DFT results

crystal & symmetry & theory & absorption of a small sphere in water (400 to 700 nm) [μm²/μm³] & absorption of a small sphere in water (700 to 1350 nm) [μm²/μm³] \\
\hline
ordered Hf$_{0.5}$Ti$_{1.5}$Sb & No. 107 & r2SCAN & 18 & 5.6 \\
SrRh$_2$Ga$_5$ & No. 71 & r2SCAN & 22 & 5.4 \\
Zr$_6$RhIn$_2$ & No. 189 & r2SCAN & 15 & 5.6 \\
Mg$_2$NiGe$_2$ & No. 12 & r2SCAN & 12 & 7.0 \\
Nd$_5$Bi$_3$ & No. 193 & r2SCAN+rVV10 & 13 & 6.4 \\
SrPtAuBi$_2$ & No. 11 & r2SCAN+rVV10 & 17 & 6.5 \\
Ca6Si2Bi & Immm & r2SCAN & 14 & 4.5 \\
La$_2$AuSi & No. 11 & r2SCAN & 19 & 5.8 \\
YPd$_2$CuAl$_4$ & No. 166 & r2SCAN & 21 & 5.7 \\
La2Zn3Ga4Al & P-4m2 & r2SCAN & 11 & 4.8 \\
ScCoIrSi$_2$ & No. 119 & r2SCAN & 17 & 5.4 \\
HfZr4N5 & I4/m & r2SCAN & 71 & 0.57 \\
MgCu$_4$Si$_2$ & No. 166 & r2SCAN & 16 & 8.3 \\
Ti$_4$Fe & No. 139 & r2SCAN & 11 & 5.4 \\
BaMgZnSi$_2$ & No. 119 & r2SCAN & 10 & 3.7 \\
Ho$_3$Os$_4$Si$_{13}$ & No. 223 & r2SCAN & 8.9 & 4.2 \\
Y2Co3Si & P63/mmc & r2SCAN & 14 & 3.8 \\
SrRuPdGe$_2$ & No. 119 & r2SCAN & 16 & 7.2 \\
Ca$_2$IrZn$_6$ & No. 164 & r2SCAN & 17 & 4.2 \\
Ca$_2$GaGe$_3$ & No. 69 & r2SCAN & 14 & 9.8 \\
DyScSb & No. 129 & r2SCAN+rVV10 & 15 & 7.7 \\
Ca$_2$Rh$_3$GaSi$_4$ & No. 115 & r2SCAN & 25 & 4.5 \\
MnRh$_4$Ga$_3$ & No. 47 & r2SCAN & 14 & 5.7 \\
YRhAs & No. 62 & r2SCAN & 13 & 5.4 \\